Calculated properties

MgHfNiPt intermetallic (F-43m, cubic) | r2SCAN meta-GGA | magnitude of the Ni spin magnetic moment with spin-orbit coupling: 0.40 μB
ordered Hf0.5Ti0.5Ag2 (P4/mmm, tetragonal) | r2SCAN meta-GGA | real part of the dielectric function at 633 nm: 0.22 | imaginary dielectric function ε_2(633 nm): 20